Calculated properties

crystal & symmetry & system & theory & remark & E$_{f}$ [eV] \\
\hline
Al$_{8}$Cu$_{4}$La & Immm & V$_\text{Cu}^{0}$ center, 26-atom cell, chemical potentials of the pure elements & PET-OMat-S (machine-learned potential) & - & 0.99 \\
TiPt2S2Se4 & P-3m1 & neutral S vacancy, 36-atom cell, from the pure elements & DFT (r2SCAN) & doubtful: it includes the strain energy of another functional's geometry & 2.39 \\
ordered Cd$_{0.75}$Hg$_{0.25}$Te & P3m1 & V$_\text{Cd}^{0}$ center (site 2 of 3), 32-atom cell, chemical potentials of the pure elements & DFT (r2SCAN) & - & 2.72 \\
GaSb$_{2}$Ti$_{3}$Zr$_{3}$ & P$\bar{6}$2m & Ti$_\text{Sb}^{0}$ center, 27-atom cell, chemical potentials of the pure elements & hybrid DFT (HSE06) & doubtful: it includes the strain energy of another functional's geometry & 4.27 \\
BaHf$_{3}$O$_{9}$Sr$_{2}$ & P4/mmm & Sr$_\text{i}^{0}$ center, 30-atom cell, chemical potentials of the pure elements & LAK & doubtful: it includes the strain energy of another functional's geometry & 9.06 \\
Pd$_{2}$Zn$_{7}$Zr$_{3}$ & C2/m & V$_\text{Pd}^{0}$ center, 36-atom cell, chemical potentials of the pure elements & DFT (r2SCAN) & - & 1.79 \\
CO$_{2}$Ti$_{6}$ & Pnnm & V$_\text{Ti}^{0}$ center (site 1 of 2), 36-atom cell, chemical potentials of the pure elements & DFT (r2SCAN) & - & 3.45 \\
Pt5Pd & P4/mmm & neutral Pt vacancy (site 3 of 3), 24-atom cell, Pt-rich & r2SCAN+SOC & doubtful: it includes the strain energy of another functional's geometry & 0.88 \\
Cd2Zn5S7 & R3m & neutral H interstitial, 42-atom cell, from the pure elements & DFT (r2SCAN) & - & 2.42 \\
NiPdTaTe$_{3}$ & - & Pd$_\text{Ni}^{0}$ center in a sheet, 36-atom cell, chemical potentials of the pure elements & DFT (r2SCAN) & doubtful: it includes the strain energy of another functional's geometry & 0.23 \\
Ru$_{3}$ScTi$_{2}$ & P4/mmm & V$_\text{Sc}^{0}$ center, 54-atom cell, chemical potentials of the pure elements & hybrid DFT (HSE06) & doubtful: it includes the strain energy of another functional's geometry & 5.17 \\
Cu$_{2}$LaZn$_{2}$ & I4/mmm & V$_\text{Zn}^{0}$ center, 25-atom cell, chemical potentials of the pure elements & DFT (r2SCAN) & - & 1.07 \\